With PBEsol, we obtain for RuCuAl4 in R-3m a density of states within about 0.4 eV of the Fermi level of 0.392 states/eV per atom.
Calculations on the C_As defect (next to 3 Mg and 1 Sn) in MgSnAs₂ in R3m, #160 (1 of 14 replaced) with PBE+D3(BJ) (remark: doubtful) yield a density of states within about 0.4 eV of the Fermi level of 0.185 states/eV per atom.
Calculations on Ni₂AuAlSb₂ in R3m, #160 with r2SCAN yield a density of states within about 0.4 eV of the Fermi level of 0.381 states/eV per atom.
Calculations on As substituting for Si (site 2 of 3) in Ir2Pt2GeSi3 in Pm (8.33% As) with PBEsol yield a density of states within about 0.4 eV of the Fermi level of 0.181 states/eV per atom.
Calculations on the Fe_Pd defect in ThPd₄Al₈ in C2/m, #12 (1 of 8 replaced) with PBEsol yield a density of states within about 0.4 eV of the Fermi level of 0.391 states/eV per atom.
Calculations on NaYBi in I4/mmm, #139 with r2SCAN yield a density of states within about 0.4 eV of the Fermi level of 0.437 states/eV per atom.
Calculations on the As_Se defect (site 5 of 7) in TiZr₃SSe₇ in P3m1, #156 (1 of 21 replaced) with PBE+D3(BJ) yield a density of states within about 0.4 eV of the Fermi level of 0.276 states/eV per atom.
With r2SCAN, we obtain for Sc substituting for Zr (6-fold site) in Zr2Mo2C3Si in P63mc (8.33% Sc) a density of states within about 0.4 eV of the Fermi level of 0.362 states/eV per atom.
With r2SCAN+SOC, we obtain for ThPTe in P4/nmm, #129 a density of states within about 0.4 eV of the Fermi level of 0.236 states/eV per atom.
Calculations on Si₂CGe in P6₃mc, #186 with PBEsol yield a density of states within about 0.4 eV of the Fermi level of 0.204 states/eV per atom.
Calculations on a neutral B interstitial in Ti8C5 in R-3m (26-atom cell) with r2SCAN yield a density of states within about 0.4 eV of the Fermi level of 0.448 states/eV per atom.
With LDA, we obtain for the Au_Cu defect in Li₂CuO₂ (dilithium cuprate) in C2/m, #12 (1 of 5 replaced) (remark: doubtful) a density of states within about 0.4 eV of the Fermi level of 0.385 states/eV per atom.
Calculations on the Hf_V defect in VTaNbC₃ in P3m1, #156 (1 of 4 replaced) with r2SCAN yield a density of states within about 0.4 eV of the Fermi level of 0.373 states/eV per atom.
Calculations on Zr₂CN in P4/mmm, #123 with WC yield a density of states within about 0.4 eV of the Fermi level of 0.256 states/eV per atom.
With r2SCAN, we obtain for the Ni_Fe defect in FeCu₄Al₅ in P4/mmm, #123 (1 of 4 replaced) a density of states within about 0.4 eV of the Fermi level of 0.265 states/eV per atom.
With r2SCAN, we obtain for SnSi in I-4m2, #119 a density of states within about 0.4 eV of the Fermi level of 0.395 states/eV per atom.
With revPBE, we obtain for the neutral Ta_W defect in TaWS₂Se₂ in P3m1, #156 (simulation box of 24 atoms) a density of states within about 0.4 eV of the Fermi level of 0.472 states/eV per atom.
With PBEsol, we obtain for the neutral V_Te defect in SnSb₂S₂Te₂ in R-3m, #166 (simulation box of 28 atoms) a density of states within about 0.4 eV of the Fermi level of 0.413 states/eV per atom.
With rev-vdW-DF2, we obtain for PtSeTe in P3m1 a density of states within about 0.4 eV of the Fermi level of 0.331 states/eV per atom.
Calculations on the neutral V_Ir defect (next to 11 Ir and 1 Ru) in RuIr₆ in C2/m, #12 (simulation box of 28 atoms) with PW91 yield a density of states within about 0.4 eV of the Fermi level of 0.958 states/eV per atom.
Calculations on CsKTaCl₆ in I-4m2, #119 with MS2 (remark: doubtful: the average over energy may be far from the value at the Fermi level itself, and can even change the other way) yield a density of states within about 0.4 eV of the Fermi level of 0.549 states/eV per atom.
Calculations on WNbO₄ in P-6m2, #187 with r2SCAN+rVV10 (remark: doubtful) yield a density of states within about 0.4 eV of the Fermi level of 0.323 states/eV per atom.
With r2SCAN, we obtain for Au in Im-3m a density of states within about 0.4 eV of the Fermi level of 0.266 states/eV per atom.
With PBE, we obtain for TaNbS2Te2 in P-6m2 (remark: doubtful) a density of states within about 0.4 eV of the Fermi level of 0.783 states/eV per atom.
With LDA, we obtain for the In_Ag defect in B11 TiAg (25% In doping) a density of states within about 0.4 eV of the Fermi level of 0.677 states/eV per atom.
With PBEsol, we obtain for a neutral H interstitial in rhombohedral Sb in R-3m (32-atom cell) (remark: doubtful) a density of states within about 0.4 eV of the Fermi level of 0.275 states/eV per atom.
With r2SCAN+SOC, we obtain for TiTaCN in R3m, #160 a density of states within about 0.4 eV of the Fermi level of 0.318 states/eV per atom.
Calculations on the neutral V_N defect in rock-salt hafnium(III) nitride (simulation box of 32 atoms) with r2SCAN yield a density of states within about 0.4 eV of the Fermi level of 0.313 states/eV per atom.
With PBE+D3(BJ), we obtain for the As_Se defect (next to 3 Nb) in NbMoSe₄ in P-6m2, #187 (2.78% As doping) a density of states within about 0.4 eV of the Fermi level of 0.378 states/eV per atom.
With MS2, we obtain for RhCuAl₄ in I422, #97 a density of states within about 0.4 eV of the Fermi level of 0.419 states/eV per atom.
With r2SCAN, we obtain for MoIrCuAl₆ in Cm, #8 a density of states within about 0.4 eV of the Fermi level of 0.424 states/eV per atom.
With PBE+D3(BJ), we obtain for the P_Se defect (site 1 of 4) in NbW₂MoSe₈ in Imm2, #44 (12.5% P doping) (remark: doubtful) a density of states within about 0.4 eV of the Fermi level of 0.446 states/eV per atom.